{"compound": "gas-phase dissociative ionization e⁻ + SiF2(SMe) → SiF(SMe)⁺ + F + 2 e⁻", "method": "CCSD(T)//ωB97X-D3(BJ)", "remark": "not checked against measurements", "thermodynamic threshold energy at 0 K [eV]": 13.66}
{"compound": "F⁻ + C2H3F⁺ ion-pair channel of gas-phase CH2FCHF under electron impact", "system": "parent molecule: 1,2-difluoroethyl radical", "method": "r²SCAN-D4//ωB97X-D3(BJ)", "remark": "not checked against measurements", "thermodynamic threshold energy at 0 K [eV]": 8.89}
{"compound": "gas-phase electron-impact dissociative ionization CF3SO3H + e⁻ → CF3⁺ + SO2(OH) + 2e⁻", "system": "parent molecule: trifluoromethanesulfonic acid", "method": "B2GP-PLYP-D3(BJ)//ωB97X-D3(BJ)", "remark": "not checked against measurements", "thermodynamic threshold energy at 0 K [eV]": 11.83}
{"compound": "gas-phase dissociative ionization e⁻ + GaPhCl2 → GaCl2 + Ph⁺ + 2 e⁻", "method": "B2GP-PLYP-D3(BJ)//ωB97X-D3(BJ)", "remark": "not checked against measurements", "thermodynamic threshold energy at 0 K [eV]": 11.94}
{"compound": "gas-phase dissociative ionization e⁻ + Rh(CO)(CNMe) → Rh(CNMe)⁺ + CO + 2 e⁻", "system": "CNMe: methyl isocyanide", "method": "CCSD(T)//ωB97X-D3(BJ)", "remark": "not checked against measurements", "thermodynamic threshold energy at 0 K [eV]": 8.44}
{"compound": "the gas-phase dissociative electron attachment e⁻ + SiMe3(OAc) → SiMe2(OAc)⁻ (rearranged) + CH3", "method": "PBE0-D3(BJ)//ωB97X-D3(BJ)", "remark": "not checked against measurements", "thermodynamic threshold energy at 0 K [eV]": 2.62}
{"compound": "gas-phase dissociative electron attachment e⁻ + Pt(MeCp)Me3 → PtMe3⁻ + MeCp", "method": "r²SCAN-D4//ωB97X-D3(BJ)", "remark": "not checked against measurements", "thermodynamic threshold energy at 0 K [eV]": 1.23}
{"compound": "gas-phase EI fragmentation pathway TiF3(OH) + e⁻ → TiF2(OH) + F⁺ + 2e⁻", "method": "B2GP-PLYP-D3(BJ)//ωB97X-D3(BJ)", "remark": "not checked against measurements", "thermodynamic threshold energy at 0 K [eV]": 23.10}
{"compound": "reaction CH3CHF2(g) + e⁻ → CHF2⁻(g) + CH3(g)", "system": "parent molecule: 1,1-difluoroethane", "method": "B2GP-PLYP-D3(BJ)//ωB97X-D3(BJ)", "remark": "not checked against measurements", "thermodynamic threshold energy at 0 K [eV]": 3.41}
{"compound": "gas-phase W(C6H6)(CO)⁺ production via e⁻ + W(C6H6)(CO)2 → W(C6H6)(CO)⁺ + CO + 2e⁻", "method": "r²SCAN-D4//ωB97X-D3(BJ)", "remark": "not checked against measurements", "thermodynamic threshold energy at 0 K [eV]": 9.32}
{"compound": "gas-phase electron-impact dissociative ionization IrF(CO) + e⁻ → CO⁺ + IrF + 2e⁻", "method": "CCSD(T)//ωB97X-D3(BJ)", "remark": "not checked against measurements; includes a large, rough spin-orbit shift", "thermodynamic threshold energy at 0 K [eV]": 16.76}
{"compound": "H⁻ + HfH2Cl⁺ ion-pair channel of gas-phase HfH3Cl under electron impact", "method": "B2GP-PLYP-D3(BJ)//ωB97X-D3(BJ)", "remark": "not checked against measurements", "thermodynamic threshold energy at 0 K [eV]": 10.17}